Simulation summary

We ran r²SCAN on r²SCAN+rVV10 geometries on a surface Zn atom (bonded to 3 O, and to N of the adsorbate; 1.1 Å below the adsorbate-free surface's top heavy atom) beside the adsorbed product of the step O-H* + Hf(NMe2)4 → O-Hf(NMe2)3* + HNMe2 on hydroxylated wz-ZnO(0001) (5.6 μ-OH nm⁻²) (adsorbate coverage of 0.92 per nm²) (remark: the slab has an unscreened polarization field; the product may have lower forms) and found that its ground-state Bader charge of Zn is 1.24 e and its atoms-in-molecules (AIM) charge on Zn with the core vacancy present and its charge counted is 1.80 e. When a surface Zn atom (bonded to H and 3 O; 3.4 Å below the adsorbate-free surface's top heavy atom) beside intact adsorbed SiHCl3 on a-InGaZnO4 with OH coverage of 6.9 nm⁻² (adsorbate coverage of 0.86 per nm²) is calculated with r²SCAN on r²SCAN+rVV10 geometries (remark: one small patch, and a learned potential made the glass; the surface is metastable, as it has a lower form; at best metastable, as a reacted form is lower; a bond of the surface opens), the ground-state Bader charge of Zn is 1.24 e and the atoms-in-molecules (AIM) charge on Zn with the core vacancy present and its charge counted is 1.80 e.